{"compound": "TiWCoPt", "space_group": "Pmmm", "system": "neutral Co vacancy, 32-atom cell, from the pure elements", "method": "HSE06", "remark": "doubtful: it includes the strain energy of another functional's geometry", "defect formation enthalpy ΔHf [eV]": 1.9}
{"compound": "AgZn₂GaSe₄", "space_group": "Pm, No. 6", "system": "S(Se) defect (next to 1 Ga and 3 Zn), 1/16 substitution", "method": "HISS", "calculated maximum gap around the Fermi energy [eV]": 0.938, "calculated energy of the lowest unoccupied state relative to the highest occupied state [eV]": 0.938}
{"compound": "Sc₈P₃Te₃S", "space_group": "R3̄m, No. 166", "system": "V(Sc)⁰ defect (5-fold site), relative to the pure elements, supercell of 30 atoms", "method": "r²SCAN", "defect formation enthalpy ΔHf [eV]": 2.2}
{"compound": "pyrite-type SiN₂", "system": "vanadium dopant on a Si site, 1/16 substitution", "method": "PBEsol", "net spin magnetic moment per cell [μ_B]": 1, "maximum atom-resolved spin moment [μ_B]": 0.804}
{"compound": "Hf₂TaS₃Te₃", "system": "P(Te) defect (site 2 of 3) in a sheet, 1/9 substitution", "method": "r²SCAN", "unit-cell edge length a [Å]": 3.697, "cell parameter along the b axis [Å]": 19.21, "thickness between the outermost atoms [Å]": 3.908, "average bond length at the dopant site (3 nearest neighbors) [Å]": 2.470, "relative change in area per atom [%]": -0.263}
{"compound": "V₂ZnN", "space_group": "R3̄m, No. 166", "system": "(112̄0) surface, 5.7 Å thick layer", "method": "r²SCAN", "work function φ [eV]": 3.7}
{"compound": "MoSi2-type Ti₂Pd", "space_group": "I4/mmm, No. 139", "system": "Bi(Pd) defect, 1/9 substitution", "method": "PET-MAD-S 1.6 (machine-learned potential)", "energy of substitution [eV]": 1.4}
{"compound": "BaPtBi3", "space_group": "Pmn21", "system": "(010) surface, 13.1 Å film", "method": "vdW-DF3-opt2", "remark": "doubtful: it includes the strain energy of another functional's geometry", "surface formation energy [J/m²]": 0.4}